DFT results

a (010)-oriented monoclinic NbTaO$_5$ surface (#11) (film 3.8 angstroms in thickness) was studied in CHGNet 0.3.0+D3(BJ) (machine-learned potential), where its surface energy equals 0.61 J/m2.
a (111)-oriented body-centered cubic molybdenum surface (film 4.6 angstroms in thickness) was studied in spline MEAM (force field), where its surface energy equals 3.23 J/m2. Experimentally, Mo (bcc, Im-3m) has a mean surface energy of 2.2 J/m².
a (11$\bar{2}$0)-oriented rhombohedral AgCo surface (#166) (film 8.1 angstroms in thickness) was studied in WC (remark: doubtful: it includes the strain energy of another functional's geometry), where its surface energy equals 1.54 J/m2.
The (100) surface of MgZn3O4 (Imm2) (6.9 Å film) was studied in rigid-ion Morse (force field), where its surface energy equals 1.14 J/m2.
Within PBE+rVV10L, the (110) surface of NbW2CrP2 (P4mm) (4.5 Å film) (remark: doubtful: it includes the strain energy of another functional's geometry) is found to have a surface energy of 2.01 J/m2.
Within r²SCAN, a (11$\bar{2}$0)-oriented trigonal Ga$_2$InPAs$_2$ surface (#156) (film 4.0 angstroms in thickness) (remark: doubtful: it includes the strain energy of another functional's geometry) is found to have a surface energy of 0.51 J/m2.
a (11$\bar{2}$0)-oriented rhombohedral ordered Mg$_{0.75}$Zn$_{0.25}$O surface (#166) (film 6.0 angstroms in thickness) was studied in MACE-MPA-0 (machine-learned potential), where its surface energy equals 1.83 J/m2.
Within optB86b-vdW, a (11$\bar{2}$0)-oriented rhombohedral SnCdTe$_2$ surface (#166) (film 8.9 angstroms in thickness) (remark: doubtful: it includes the strain energy of another functional's geometry) is found to have a surface energy of 0.42 J/m2.
Within PET-OMAD-S (machine-learned potential), a (001)-oriented orthorhombic InSc$_2$N$_3$ surface (#71) (film 19.4 angstroms in thickness) is found to have a surface energy of 2.71 J/m2.
Within MACE-MPA-0 (machine-learned potential), a (111)-oriented AuCu3-type Ga$_3$Lu surface (film 7.2 angstroms in thickness) is found to have a surface energy of 0.91 J/m2.
Within GGA-PBE, a (100)-oriented wurtzite-derived zinc silicon nitride surface (film 10.6 angstroms in thickness) is found to have a surface energy of 1.83 J/m2.
a (100)-oriented monoclinic Au$_4$N$_3$F$_3$ surface (#5) (film 13.4 angstroms in thickness) was studied in RPBE+D3 (remark: doubtful: it includes the strain energy of another functional's geometry), where its surface energy equals 1.18 J/m2.
Within PBE+D3(BJ), a (100)-oriented orthorhombic ordered Ge$_{0.5}$Si$_{0.5}$O$_2$ surface (#31) (film 4.2 angstroms in thickness) (remark: doubtful: it includes the strain energy of another functional's geometry) is found to have a surface energy of 2.37 J/m2.
Within GGA-PBE, a (110)-oriented zinc-blende cadmium telluride surface (film 11.5 angstroms in thickness) (remark: doubtful: it includes the strain energy of another functional's geometry) is found to have a surface energy of 0.19 J/m2.
Within GGA-PBE, the (11-20) surface of PbSnS2 (R-3m) (6.3 Å film) is found to have a surface energy of 0.50 J/m2.
a (010)-oriented orthorhombic ordered W$_{0.75}$Mo$_{0.25}$Si$_2$ surface (#65) (film 11.8 angstroms in thickness) was studied in PET-MAD-S 1.6 (machine-learned potential), where its surface energy equals 2.15 J/m2.
a (11$\bar{2}$0)-oriented hexagonal InTi surface (#187) (film 7.7 angstroms in thickness) was studied in PET-OMat-S (machine-learned potential), where its surface energy equals 0.96 J/m2.
a (110)-oriented orthorhombic AlGaTaSc surface (#25) (film 7.1 angstroms in thickness) was studied in GGA-PBEsol, where its surface energy equals 1.61 J/m2.
Within GGA-PBEsol, the (11-20) surface of Ba2HF3 (R3m) (4.4 Å film) is found to have a surface energy of 0.39 J/m2.
Within PBE+D3(BJ), a (100)-oriented tetragonal PbMgO$_2$ surface (#129) (film 8.0 angstroms in thickness) (remark: doubtful: it includes the strain energy of another functional's geometry) is found to have a surface energy of 0.96 J/m2.
Within PET-MAD-S 1.6 (machine-learned potential), a (110)-oriented cubic TlNaGeF$_6$ surface (#216) (film 8.8 angstroms in thickness) is found to have a surface energy of 0.30 J/m2.
The (010) surface of Pd4Co2Si3 (Amm2) (20.6 Å film) was studied in GGA-PBE (remark: doubtful: it includes the strain energy of another functional's geometry), where its surface energy equals 2.00 J/m2.
a (110)-oriented monoclinic ordered Zr$_{0.5}$Ti$_{0.5}$O$_2$ surface (#12) (film 3.6 angstroms in thickness) was studied in rigid-ion Morse (force field), where its surface energy equals 1.49 J/m2.
The (100) surface of V3B2 (P4/mbm) (11.5 Å film) was studied in r²SCAN (remark: doubtful: it includes the strain energy of another functional's geometry), where its surface energy equals 4.15 J/m2.
a (11$\bar{2}$0)-oriented WC-type zirconium monosulfide surface (film 8.6 angstroms in thickness) was studied in GGA-PBEsol (remark: doubtful: it includes the strain energy of another functional's geometry), where its surface energy equals 1.91 J/m2.
a (110)-oriented tetragonal WNi surface (#123) (film 11.2 angstroms in thickness) was studied in r²SCAN, where its surface energy equals 2.98 J/m2.
Within revPBE, a (110)-oriented tetragonal NiRuGe$_2$ surface (#123) (film 8.5 angstroms in thickness) (remark: doubtful: it includes the strain energy of another functional's geometry) is found to have a surface energy of 0.45 J/m2.
The (010) surface of LaAu (Cmcm) (11.4 Å film) was studied in r²SCAN, where its surface energy equals 0.78 J/m2.
Within GGA-PBE, the (010) surface of SrPb (Cmcm) (6.1 Å film) (remark: doubtful: it includes the strain energy of another functional's geometry) is found to have a surface energy of 0.31 J/m2.
a (100)-oriented tetragonal RuLaSi$_3$ surface (#107) (film 6.4 angstroms in thickness) was studied in PET-OMAD-S (machine-learned potential), where its surface energy equals 1.23 J/m2.
a (110)-oriented antifluorite sodium selenide surface (film 19.3 angstroms in thickness) was studied in GGA-PBEsol (remark: doubtful: it includes the strain energy of another functional's geometry), where its surface energy equals 0.37 J/m2.
Within MACE-MPA-0 (machine-learned potential), the (010) surface of MgZn2Se3 (Imm2) (6.1 Å film) is found to have a surface energy of 0.32 J/m2.